Sb2SeTe2, neutral Te on the Se site (Te_Se) in a sheet, vs. pure elements, 20 atoms/cell by rVV10 (remark: doubtful: it includes the strain energy of another functional's geometry) -> formation energy 0.2 eV
MnFeNiGa (1 1 0) (space group F-43m, #216), 8.0 Å thick film by PBEsol (remark: doubtful) -> net spin moment 0.7 μB/atom
LaIrAl (space group P-62m, #189), Ga replacing Al (Ga_Al), 16.7% Ga-doped by r2SCAN-L -> DOS within ~0.4 eV of E_F 0.681 states/eV per atom
CuAl4 (space group I4/mmm, #139) by EAM (force field) -> mean atomic volume 14 A^3/atom
ordered UNI0.25Cl0.75 (space group I4mm, #107) by PBEsol -> E_f -1.6 eV atom⁻¹
Ba3ScSn2O9 (space group P-3m1, #164) by r2SCAN -> DOS within ~0.4 eV of E_F 0.615 states/eV per atom
L12 TaRh3 (space group Pm-3m, #221), Al replacing Rh (Al_Rh), 8.33% Al-doped by WC -> DOS within ~0.4 eV of E_F 0.521 states/eV per atom
Ti3C2O (space group C2/m), (010) surface, 4.5 Å film by HSE06 (remark: doubtful: it includes the strain energy of another functional's geometry) -> surface energy σ 2.7 J m-2
BaAg2Zn2 (space group I4/mmm, #139), Ga replacing Zn (Ga_Zn), 1 of 10 replaced by HSE06 -> DOS within ~0.4 eV of E_F 0.427 states/eV per atom
CrIrGa2 (space group Fm-3m), (110) surface, 8.5 Å film by HSE06 -> E_vac − E_F 4.9 eV
MnFeCoPd (space group P4mm) by BLYP -> net spin moment 1.7 μB/atom
MnCl4 (space group P2/c), neutral Cl vacancy (1-fold site), 30-atom cell, Cl-rich by r2SCAN (remark: doubtful: it includes the strain energy of another functional's geometry) -> formation energy 0.5 eV
ordered Hg0.75Zn0.25Se0.5Te0.5 (11-20) (space group R3m, #160), 11.0 Å thick film by HISS -> ionisation energy 5.8 eV
Ti4AlSiC2 (11-20) (space group P-6m2, #187), 4.5 Å thick film by HSE12 -> DOS within ~0.2 eV of E_F 0.319 states/eV per atom
MnFe2Co3 (0 1 0) (space group Cmmm, #65), 8.0 Å thick film by HSE06 -> theoretical band gap 0.0 eV
La2CrO6 (space group C2/c) by r2SCAN+rVV10 -> E_f -3.1 eV atom⁻¹
GeF2 (space group P212121, #19), Bi replacing Ge (Bi_Ge), 1 of 8 replaced by DSH (remark: doubtful) -> theoretical largest energy gap near the Fermi level 3.297 eV
CaGe2O5 (space group P-1, #2), Cu replacing Ge (Cu_Ge) (site 3 of 3), 1 of 8 replaced by r2SCAN+D3(BJ) -> total spin moment m_s of the cell 3 μ_B, maximum local spin moment 1.010 μ_B
ZrTiNb2N4 (space group P3m1), neutral Ti-on-Zr antisite, 32-atom cell by WC -> DOS within ~0.4 eV of E_F 0.350 states/eV per atom
β-V2O5, Ir replacing vanadium (Ir_V) (4-fold site), 1 of 8 replaced by rVV10 -> theoretical energy separation between the highest filled and lowest empty states 0.309 eV
NaAlPo2 (1 0 1) (space group I4/mcm, #140), 10.7 Å thick film by r2SCAN -> ionisation energy 5.1 eV
Cr3OsS4 (space group P-1, #2) by r2SCAN -> DOS within ~0.4 eV of E_F 0.486 states/eV per atom, shear modulus (VRH average) 89.44 GPa, Young's modulus E in the Hill approximation 224.2 GPa, Poisson's ratio ν_H in the Hill approximation 0.254, isotropic aggregate V_P 6.186 km/s, polycrystalline shear wave velocity 3.555 km/s
Fr3FeF6 (1 1 0) (space group Fm-3m, #225), 13.5 Å thick film by PBEsol -> maximum local spin moment 4.033 μ_B
Ag11CuSn3Sb (space group Pmm2, #25), neutral Sb on the Sn site (Sb_Sn) (next to 11 Ag and 1 Cu), vs. pure elements, 32 atoms/cell by SevenNet-l3i5 (machine-learned potential) -> formation energy 0.2 eV
MnC2N2S2 (space group P-1, #2), neutral N on the C site (N_C), supercell size: 28 atoms by r2SCAN+rVV10 -> avg. 1NN radial relaxation around the defect (+ outward, − inward) 0.151 Å, largest host-atom relaxation distance 0.516 Å
In3AlP3As (space group R3m), neutral P-on-As antisite (next to 3 Al and 1 In), 48-atom cell by PBEsol -> theoretical largest energy gap near the Fermi level 0.577 eV, theoretical energy separation between the highest filled and lowest empty states 0.577 eV
RuCo2GeSi2 (space group P4mm, #99) by HISS -> DOS within ~0.2 eV of E_F 0.146 states/eV per atom, electron spin polarization in an energy window around E_F 10.96 %, maximum local spin moment 1.203 μ_B
Zr4Al (space group I4/m, #87) by HSE06 (remark: doubtful: it includes the strain energy of another functional's geometry) -> E_f -0.2 eV atom⁻¹
TiRuCoGe (space group F-43m, #216) by PBEsol (remark: without LO-TO splitting) -> maximum zone-center phonon frequency (no LO-TO splitting) 249 cm⁻¹
TmAl3B4O12 (space group R32), N substituting for O (site 1 of 3), 1 in 24 by PBEsol (remark: doubtful) -> substitution energy E_sub 4.9 eV
Nb5Si3 (space group P63/mcm), Sb substituting for Nb (8-fold site), 1 in 20 by r2SCAN+rVV10 -> substitution energy E_sub 3.7 eV
Sc3Ru2Co (0 1 0) (space group Cmmm, #65), 19.9 Å thick film by PBEsol -> DOS within ~0.2 eV of E_F 0.791 states/eV per atom